Relaxed structures from a DFT study of CH4 adsorbed on Pt(111), with a quarter layer of O in fcc hollows (2×2)

They can include metastable forms and reference structures, such as a clean host or a free molecule. Learned potentials proposed many of the starting structures, and made any amorphous part.

A slab (CH4O4Pt64), relaxed in r2SCAN+rVV10 with the first 32 atoms held:
73
Lattice="11.1024 0 0 -5.5512 9.615 0 0 0 25" pbc="T T F"
Pt 0 1.603 5
Pt 2.776 1.603 5
Pt 5.551 1.603 5
Pt 8.327 1.603 5
Pt -1.388 4.006 5
Pt 1.388 4.006 5
Pt 4.163 4.006 5
Pt 6.939 4.006 5
Pt -2.776 6.41 5
Pt 0 6.41 5
Pt 2.776 6.41 5
Pt 5.551 6.41 5
Pt -4.163 8.814 5
Pt -1.388 8.814 5
Pt 1.388 8.814 5
Pt 4.163 8.814 5
Pt 1.388 0.801 7.266
Pt 4.163 0.801 7.266
Pt 6.939 0.801 7.266
Pt 9.715 0.801 7.266
Pt 0 3.205 7.266
Pt 2.776 3.205 7.266
Pt 5.551 3.205 7.266
Pt 8.327 3.205 7.266
Pt -1.388 5.609 7.266
Pt 1.388 5.609 7.266
Pt 4.163 5.609 7.266
Pt 6.939 5.609 7.266
Pt -2.776 8.012 7.266
Pt 0 8.012 7.266
Pt 2.776 8.012 7.266
Pt 5.551 8.012 7.266
Pt -1.344 2.374 9.499
Pt 4.206 2.374 9.499
Pt -2.741 4.787 9.511
Pt 0.047 4.784 9.499
Pt 2.809 4.787 9.509
Pt 5.597 4.784 9.5
Pt -4.12 7.183 9.5
Pt 1.431 7.184 9.501
Pt -5.517 9.596 9.509
Pt -2.729 9.592 9.498
Pt 0.036 9.594 9.511
Pt 2.82 9.591 9.502
Pt 1.434 2.377 9.617
Pt 6.985 2.379 9.616
Pt -1.343 7.183 9.616
Pt 4.211 7.184 9.615
Pt -1.323 3.968 11.735
Pt 4.227 3.968 11.734
Pt -4.099 8.777 11.734
Pt 1.452 8.776 11.748
Pt 8.336 1.6 11.848
Pt 0.006 6.402 11.849
Pt 0.112 1.601 11.87
Pt 2.785 1.597 11.852
Pt 5.662 1.604 11.866
Pt 1.445 3.91 11.871
Pt 6.996 3.912 11.87
Pt -2.666 6.407 11.87
Pt 2.89 6.405 11.864
Pt 5.561 6.404 11.853
Pt -1.335 8.717 11.866
Pt 4.223 8.717 11.866
O 4.227 0.764 12.997
O 9.775 0.765 12.996
O 1.449 5.576 12.996
O 6.999 5.573 13.001
H 1.058 8.82 14.126
H 2.154 7.654 14.913
H 2.575 9.387 14.88
C 1.762 8.668 14.957
H 1.213 8.818 15.885

A slab (CH4O4Pt64), relaxed in r2SCAN+rVV10 with the first 32 atoms held:
73
Lattice="11.1024 0 0 -5.5512 9.615 0 0 0 25" pbc="T T F"
Pt 0 1.603 5
Pt 2.776 1.603 5
Pt 5.551 1.603 5
Pt 8.327 1.603 5
Pt -1.388 4.006 5
Pt 1.388 4.006 5
Pt 4.163 4.006 5
Pt 6.939 4.006 5
Pt -2.776 6.41 5
Pt 0 6.41 5
Pt 2.776 6.41 5
Pt 5.551 6.41 5
Pt -4.163 8.814 5
Pt -1.388 8.814 5
Pt 1.388 8.814 5
Pt 4.163 8.814 5
Pt 1.388 0.801 7.266
Pt 4.163 0.801 7.266
Pt 6.939 0.801 7.266
Pt 9.715 0.801 7.266
Pt 0 3.205 7.266
Pt 2.776 3.205 7.266
Pt 5.551 3.205 7.266
Pt 8.327 3.205 7.266
Pt -1.388 5.609 7.266
Pt 1.388 5.609 7.266
Pt 4.163 5.609 7.266
Pt 6.939 5.609 7.266
Pt -2.776 8.012 7.266
Pt 0 8.012 7.266
Pt 2.776 8.012 7.266
Pt 5.551 8.012 7.266
Pt -1.344 2.375 9.498
Pt 4.206 2.375 9.498
Pt -2.741 4.787 9.51
Pt 0.047 4.785 9.498
Pt 2.809 4.787 9.509
Pt 5.597 4.784 9.5
Pt -4.12 7.183 9.5
Pt 1.431 7.185 9.502
Pt -5.517 9.596 9.509
Pt -2.729 9.593 9.498
Pt 0.036 9.594 9.512
Pt 2.82 9.591 9.502
Pt 1.433 2.377 9.617
Pt 6.985 2.379 9.616
Pt -1.343 7.184 9.616
Pt 4.211 7.184 9.616
Pt -1.323 3.969 11.734
Pt 4.227 3.969 11.734
Pt -4.099 8.778 11.734
Pt 8.337 1.602 11.848
Pt 0.006 6.403 11.848
Pt 1.454 8.777 11.751
Pt 0.111 1.602 11.87
Pt 2.785 1.597 11.851
Pt 5.662 1.605 11.866
Pt 1.444 3.91 11.869
Pt 6.996 3.913 11.87
Pt -2.666 6.408 11.871
Pt 2.89 6.405 11.866
Pt 5.562 6.404 11.852
Pt -1.334 8.717 11.865
Pt 4.225 8.717 11.866
O 4.226 0.765 12.996
O 9.773 0.765 12.996
O 1.448 5.576 12.996
O 6.999 5.574 13.002
H 1.695 8.881 14.028
C 1.166 8.669 14.973
H 0.213 9.194 14.973
H 1.008 7.595 15.051
H 1.797 9.023 15.787

A slab (CH4O4Pt64), relaxed in rev-vdW-DF2 with the first 32 atoms held:
73
Lattice="11.1835 0 0 -5.5917 9.6852 0 0 0 25.1825" pbc="T T F"
Pt 0 1.615 5.036
Pt 2.796 1.615 5.036
Pt 5.591 1.615 5.036
Pt 8.388 1.615 5.036
Pt -1.398 4.035 5.036
Pt 1.398 4.035 5.036
Pt 4.193 4.035 5.036
Pt 6.99 4.035 5.036
Pt -2.796 6.457 5.036
Pt 0 6.457 5.036
Pt 2.796 6.457 5.036
Pt 5.592 6.457 5.036
Pt -4.193 8.878 5.036
Pt -1.398 8.878 5.036
Pt 1.398 8.878 5.036
Pt 4.193 8.878 5.036
Pt 1.398 0.807 7.319
Pt 4.193 0.807 7.319
Pt 6.99 0.807 7.319
Pt 9.786 0.807 7.319
Pt 0 3.228 7.319
Pt 2.796 3.228 7.319
Pt 5.592 3.228 7.319
Pt 8.388 3.228 7.319
Pt -1.398 5.65 7.319
Pt 1.398 5.65 7.319
Pt 4.193 5.65 7.319
Pt 6.99 5.65 7.319
Pt -2.796 8.07 7.319
Pt 0 8.07 7.319
Pt 2.796 8.07 7.319
Pt 5.592 8.07 7.319
Pt -1.364 2.397 9.566
Pt 4.227 2.397 9.566
Pt -2.77 4.828 9.577
Pt 0.038 4.825 9.566
Pt 2.821 4.827 9.576
Pt 5.629 4.825 9.567
Pt -4.16 7.24 9.567
Pt 1.432 7.242 9.568
Pt -5.566 9.671 9.576
Pt -2.759 9.669 9.565
Pt 0.027 9.67 9.578
Pt 2.832 9.667 9.568
Pt 1.434 2.401 9.687
Pt 7.026 2.402 9.685
Pt -1.364 7.242 9.684
Pt 4.231 7.242 9.685
Pt -1.346 4.006 11.814
Pt 4.244 4.005 11.814
Pt -4.143 8.85 11.814
Pt 1.451 8.849 11.827
Pt 2.794 1.615 11.935
Pt 5.688 1.622 11.945
Pt 8.386 1.619 11.931
Pt 7.034 3.95 11.95
Pt -0.004 6.457 11.928
Pt 2.896 6.459 11.946
Pt 5.591 6.457 11.934
Pt -1.356 8.791 11.944
Pt 4.242 8.79 11.946
Pt 0.097 1.619 11.951
Pt 1.442 3.949 11.951
Pt -2.7 6.461 11.95
O 4.246 0.776 13.094
O 9.832 0.777 13.094
O 1.446 5.625 13.094
O 7.039 5.622 13.097
H 1.575 8.928 14.165
C 1.177 8.704 15.177
H 1.085 7.617 15.286
H 0.197 9.183 15.284
H 1.883 9.105 15.914

A slab (CH4O4Pt64), relaxed in vdW-DF2 with the first 32 atoms held:
73
Lattice="11.6431 0 0 -5.8215 10.0832 0 0 0 26.2175" pbc="T T F"
Pt 0 1.681 5.243
Pt 2.911 1.681 5.243
Pt 5.821 1.681 5.243
Pt 8.732 1.681 5.243
Pt -1.456 4.201 5.243
Pt 1.456 4.201 5.243
Pt 4.366 4.201 5.243
Pt 7.277 4.201 5.243
Pt -2.911 6.722 5.243
Pt 0 6.722 5.243
Pt 2.911 6.722 5.243
Pt 5.821 6.722 5.243
Pt -4.366 9.243 5.243
Pt -1.456 9.243 5.243
Pt 1.456 9.243 5.243
Pt 4.366 9.243 5.243
Pt 1.456 0.84 7.62
Pt 4.366 0.84 7.62
Pt 7.277 0.84 7.62
Pt 10.188 0.84 7.62
Pt 0 3.361 7.62
Pt 2.911 3.361 7.62
Pt 5.821 3.361 7.62
Pt 8.732 3.361 7.62
Pt -1.456 5.882 7.62
Pt 1.456 5.882 7.62
Pt 4.366 5.882 7.62
Pt 7.277 5.882 7.62
Pt -2.911 8.402 7.62
Pt 0 8.402 7.62
Pt 2.911 8.402 7.62
Pt 5.821 8.402 7.62
Pt -1.41 2.488 9.959
Pt 4.41 2.488 9.959
Pt -2.877 5.022 9.973
Pt 0.052 5.018 9.958
Pt 2.944 5.021 9.974
Pt 5.872 5.019 9.959
Pt -4.322 7.529 9.96
Pt 1.501 7.529 9.957
Pt -5.788 10.065 9.973
Pt -2.861 10.063 9.958
Pt 0.033 10.065 9.971
Pt 2.963 10.062 9.957
Pt 1.505 2.493 10.078
Pt 7.326 2.494 10.075
Pt -1.408 7.533 10.073
Pt 4.417 7.533 10.075
Pt -1.378 4.157 12.292
Pt 4.441 4.156 12.292
Pt -4.29 9.2 12.292
Pt 1.536 9.2 12.286
Pt 0.155 1.692 12.48
Pt 2.895 1.69 12.465
Pt 5.976 1.693 12.475
Pt 8.717 1.692 12.458
Pt 1.523 4.062 12.482
Pt 7.345 4.062 12.478
Pt -2.756 6.733 12.478
Pt -0.016 6.731 12.451
Pt 3.067 6.732 12.476
Pt 5.807 6.73 12.461
Pt -1.388 9.103 12.468
Pt 4.437 9.102 12.476
O 4.441 0.795 13.527
O 10.256 0.798 13.526
O 1.525 5.846 13.527
O 7.349 5.841 13.529
H 1.797 9.353 15.219
H 0.962 7.858 15.713
H 0.086 9.412 15.715
C 1.048 8.93 15.893
H 1.36 9.105 16.922
